## lithium hafnium tungsten oxide Li2HfWO6 [R3, No. 146]
PET-OMat-S (machine-learned potential) results
modulus of rigidity (Hill average): 91.95 GPa
E_Hill: 222.7 GPa
C11: 232.0 GPa
C12: 44.79 GPa
C13: 89.34 GPa
C33: 256.5 GPa

## Cd3Hg2STe4 [Cm]
Stillinger-Weber (force field) results
modulus of rigidity (Hill average): 19.09 GPa
E_Hill: 50.37 GPa
maximum phonon frequency at Γ (simulation cell): 330.2 1/cm
mixing enthalpy with respect to Imm2 Hg5STe4 and Imm2 Cd5STe4: 0.250 meV per atom
isotropic Poisson ratio (VRH): 0.320
longitudinal sound speed in the polycrystalline material: 3.282 km/s

## barium strontium silicide BaSr3Si8 [R32, No. 155]
DFT-PBE results
modulus of rigidity (Hill average): 32.33 GPa
E_Hill: 81.53 GPa
maximum phonon frequency at Γ (simulation cell): 391.3 1/cm
mixing enthalpy with respect to P4332 BaSi2 and P4332 SrSi2: 1.535 meV per atom
isotropic Poisson ratio (VRH): 0.261
longitudinal sound speed in the polycrystalline material: 5.271 km/s

## Hf5Nb3C8 [P4/mmm]
PET-OMat-S (machine-learned potential) results
modulus of rigidity (Hill average): 167.7 GPa
E_Hill: 411.4 GPa
C11: 474.0 GPa
C12: 168.5 GPa
C13: 109.7 GPa
C33: 531.7 GPa

## intermetallic SrCa7 [P-6m2, No. 187]
DFT-PBEsol results
modulus of rigidity (Hill average): 9.65 GPa
E_Hill: 24.36 GPa
maximum phonon frequency at Γ (simulation cell): 154.3 1/cm
alloy formation energy referenced to the P63/mmc phases of strontium and calcium: 7.069 meV per atom
isotropic Poisson ratio (VRH): 0.262
longitudinal sound speed in the polycrystalline material: 4.060 km/s

## Pb3S2Se [P-3m1, No. 164]
PET-OMat-S (machine-learned potential) results
modulus of rigidity (Hill average): 25.10 GPa
E_Hill: 64.15 GPa
C11: 79.79 GPa
C12: 26.27 GPa
C13: 38.18 GPa
C33: 68.42 GPa

## In6Te2SeS3 [Cm, No. 8]
PBE+D3(BJ) results
modulus of rigidity (Hill average): 13.86 GPa
E_Hill: 35.45 GPa
maximum phonon frequency at Γ (simulation cell): 257.3 1/cm
mixing enthalpy with respect to R3m In2SeS and R3m In2TeS: -0.971 meV per atom
isotropic Poisson ratio (VRH): 0.279

## cesium gold oxide CsAuO [I4/mmm, No. 139]
SevenNet-l3i5 (machine-learned potential) results
modulus of rigidity (Hill average): 8.15 GPa
E_Hill: 21.88 GPa
C11: 37.84 GPa
C12: 14.10 GPa
C13: 15.64 GPa
C33: 40.94 GPa

## intermetallic Ag3Pd [Pm-3m, No. 221]
PET-MAD-S 1.6 (machine-learned potential) results
modulus of rigidity (Hill average): 30.82 GPa
E_Hill: 83.87 GPa
alloy formation energy referenced to the Fm-3m phases of silver and palladium: -57.87 meV per atom
isotropic Poisson ratio (VRH): 0.360
longitudinal sound speed in the polycrystalline material: 3.639 km/s
transverse acoustic velocity vT in polycrystalline form: 1.700 km/s

## Ga2Al2Se5S [Cm, No. 8]
PET-OMAD-S (machine-learned potential) results
modulus of rigidity (Hill average): 23.57 GPa
E_Hill: 61.45 GPa
maximum phonon frequency at Γ (simulation cell): 426.6 1/cm
mixing enthalpy with respect to Cm GaAlS3 and Cm GaAlSe3: 3.409 meV per atom
isotropic Poisson ratio (VRH): 0.304
longitudinal sound speed in the polycrystalline material: 4.181 km/s

## titanium platinum palladium silicide Ti2PtPdSi2 [Pmn21, No. 31]
MACE-MPA-0 (machine-learned potential) results
modulus of rigidity (Hill average): 83.44 GPa
E_Hill: 216.5 GPa
isotropic Poisson ratio (VRH): 0.297
longitudinal sound speed in the polycrystalline material: 5.869 km/s
transverse acoustic velocity vT in polycrystalline form: 3.152 km/s
θD from elastic constants: 425.4 K

## barium iron tantalate [P4/mmm, No. 123]
SevenNet-0 (machine-learned potential) results
modulus of rigidity (Hill average): 82.15 GPa
E_Hill: 206.0 GPa
C11: 285.0 GPa
C12: 96.61 GPa
C13: 89.90 GPa
C33: 172.6 GPa

## NbSeSBr2 [Cm, No. 8]
PET-OMAD-S+D3(BJ) (machine-learned potential) results
modulus of rigidity (Hill average): 21.77 GPa
E_Hill: 54.04 GPa
maximum phonon frequency at Γ (simulation cell): 467.5 1/cm
mixing enthalpy with respect to C2/m NbSe2Br2 and C2/m NbS2Br2: 4.727 meV per atom
isotropic Poisson ratio (VRH): 0.241

## Ta6B4AlSi [C2/m]
PET-MAD-S 1.6 (machine-learned potential) results
modulus of rigidity (Hill average): 122.9 GPa
E_Hill: 302.8 GPa
maximum phonon frequency at Γ (simulation cell): 709.2 1/cm

## cobalt copper silicide CoCuSi2 [Pmc21, No. 26]
PET-OMat-S (machine-learned potential) results
remark: doubtful: it relaxed to a cell whose proportions differ from the given one's by over 8%
modulus of rigidity (Hill average): 59.26 GPa
E_Hill: 156.3 GPa

## cobalt nickel silicide CoNi3Si8 [Pm-3m, No. 221]
PET-OMat-S (machine-learned potential) results
modulus of rigidity (Hill average): 45.99 GPa
E_Hill: 124.9 GPa
mixing enthalpy with respect to Fm-3m NiSi2 and Fm-3m CoSi2: -25.04 meV per atom

## zincblende zinc sulfide [F-43m, No. 216]
PET-OMAD-S+D3(BJ) (machine-learned potential) results
modulus of rigidity (Hill average): 33.20 GPa
E_Hill: 87.68 GPa
C11: 107.3 GPa
C12: 68.35 GPa
C44: 47.43 GPa
isotropic Poisson ratio (VRH): 0.320
experimental value: shear modulus 31.2 GPa (β), Young's modulus 74 GPa (polycrystal, standard CVD), C11 98.1 GPa (zinc blende), C12 64.4 GPa (zincblende), C44 46.13 GPa (β, single crystal), Poisson's ratio 0.29 (sphalerite, CVD material)

## intermetallic Ta3Nb [Cmmm, No. 65]
PET-OMAD-S (machine-learned potential) results
modulus of rigidity (Hill average): 23.20 GPa
E_Hill: 66.55 GPa
isotropic Poisson ratio (VRH): 0.434
longitudinal sound speed in the polycrystalline material: 3.650 km/s
transverse acoustic velocity vT in polycrystalline form: 1.246 km/s
θD from elastic constants: 162.0 K
experimental value: Nb0.25Ta0.75 (alloy, Im-3m): Debye temperature 260 K

## intermetallic RuPd [P4/mmm, No. 123]
PET-OMAD-S (machine-learned potential) results
modulus of rigidity (Hill average): 127.7 GPa
E_Hill: 329.5 GPa
alloy formation energy referenced to the Fm-3m phases of palladium and ruthenium: 227.4 meV per atom
isotropic Poisson ratio (VRH): 0.290
longitudinal sound speed in the polycrystalline material: 5.905 km/s
transverse acoustic velocity vT in polycrystalline form: 3.209 km/s

## In3P2As [I-4m2, No. 119]
SevenNet-l3i5 (machine-learned potential) results
modulus of rigidity (Hill average): 29.43 GPa
E_Hill: 74.90 GPa
C11: 96.18 GPa
C12: 27.44 GPa
C13: 39.50 GPa
C33: 88.50 GPa

## Sc5AlN6 [C2/m]
DFT-PBE results
modulus of rigidity (Hill average): 150.9 GPa
E_Hill: 362.7 GPa

## strontium lead titanium oxide SrPbTi2O6 [Fm-3m, No. 225]
DFT-PBE results
modulus of rigidity (Hill average): 99.03 GPa
E_Hill: 249.0 GPa
maximum phonon frequency at Γ (simulation cell): 781.4 1/cm
isotropic Poisson ratio (VRH): 0.257
longitudinal sound speed in the polycrystalline material: 6.812 km/s
transverse acoustic velocity vT in polycrystalline form: 3.895 km/s

## yttrium scandium aluminum nitride YSc2AlN4 [P2/m, No. 10]
SevenNet-l3i5 (machine-learned potential) results
modulus of rigidity (Hill average): 101.0 GPa
E_Hill: 258.8 GPa
maximum phonon frequency at Γ (simulation cell): 683.5 1/cm
isotropic Poisson ratio (VRH): 0.281
longitudinal sound speed in the polycrystalline material: 8.497 km/s
transverse acoustic velocity vT in polycrystalline form: 4.688 km/s

## 3C-silicon carbide
AM05 results
modulus of rigidity (Hill average): 187.1 GPa
E_Hill: 437.9 GPa
alloy formation energy referenced to the Fd-3m phases of silicon and carbon: -260.8 meV per atom
isotropic Poisson ratio (VRH): 0.170
longitudinal sound speed in the polycrystalline material: 12.09 km/s
transverse acoustic velocity vT in polycrystalline form: 7.620 km/s
experimental value: shear modulus 191 GPa (β), Young's modulus 450 GPa (polycrystal, CVD, average of commercial grades), Poisson's ratio 0.21 (β, ceramic), longitudinal speed of sound 11.2 km/s (cubic); SiC (phase not stated): transverse speed of sound 7.54 km/s (ceramic, armour-grade tile, density 3.152 g/cm3, ultrasonic)

## cubic barium stannate [Pm-3m, No. 221]
MACE-MPA-0 (machine-learned potential) results
modulus of rigidity (Hill average): 82.99 GPa
E_Hill: 206.1 GPa
C11: 246.6 GPa
C12: 76.02 GPa
C44: 81.50 GPa
isotropic Poisson ratio (VRH): 0.241
experimental value: shear modulus 99.9 GPa (cubic, ceramic), Young's modulus 244 GPa (cubic, ceramic), Poisson's ratio 0.22 (cubic, ceramic)

## gallium aluminum antimonide GaAl3Sb4 [Pm, No. 6]
PET-MAD-S 1.6 (machine-learned potential) results
modulus of rigidity (Hill average): 28.10 GPa
E_Hill: 71.22 GPa
isotropic Poisson ratio (VRH): 0.267
estimated Vickers hardness (empirical correlation): 4.243 GPa
longitudinal sound speed in the polycrystalline material: 4.432 km/s
transverse acoustic velocity vT in polycrystalline form: 2.498 km/s

## calcium silver phosphide CaAgP [P-62m, No. 189]
DFT-PBEsol results
remark: doubtful
modulus of rigidity (Hill average): 47.59 GPa
E_Hill: 118.6 GPa
C11: 137.0 GPa
C12: 44.33 GPa
C13: 49.84 GPa
C33: 139.7 GPa

## ferroelectric LiNbO3 [R3c]
DFT-PBE results
modulus of rigidity (Hill average): 56.01 GPa
E_Hill: 142.5 GPa
C11: 183.9 GPa
C12: 57.90 GPa
C13: 59.88 GPa
C33: 216.3 GPa
experimental value: shear modulus 66.86 GPa (trigonal, single crystal, 298 K, Hill average of single-crystal constants, adiabatic, ultrasonic pulse), Young's modulus 170 GPa, C11 200 GPa (trigonal, single crystal, 298 K, adiabatic), C12 55 GPa (single crystal, 298 K), C13 75 GPa (single crystal), C33 242 GPa (single crystal, 298 K)

## magnesium aluminum titanium nitride MgAl2TiN4 [P-6m2, No. 187]
PET-OMAD-S (machine-learned potential) results
modulus of rigidity (Hill average): 87.22 GPa
E_Hill: 226.4 GPa
C11: 323.9 GPa
C12: 229.8 GPa
C13: 70.91 GPa
C33: 319.8 GPa

## vanadium manganese aluminum oxide VMn2AlO6 [R3, No. 146]
PET-OMat-S (machine-learned potential) results
remark: not the ground state
modulus of rigidity (Hill average): 72.78 GPa
E_Hill: 189.3 GPa
C11: 305.3 GPa
C12: 143.9 GPa
C13: 90.48 GPa
C33: 208.3 GPa

## hafnium tantalum silicide HfTaSi4 [P21/m, No. 11]
PET-MAD-S 1.6 (machine-learned potential) results
modulus of rigidity (Hill average): 91.34 GPa
E_Hill: 226.9 GPa
maximum phonon frequency at Γ (simulation cell): 449.6 1/cm

## lithium barium strontium fluoride Li2BaSrF6 [P4/mmm, No. 123]
DFT-PBEsol results
modulus of rigidity (Hill average): 49.17 GPa
E_Hill: 122.7 GPa
C11: 146.6 GPa
C12: 51.23 GPa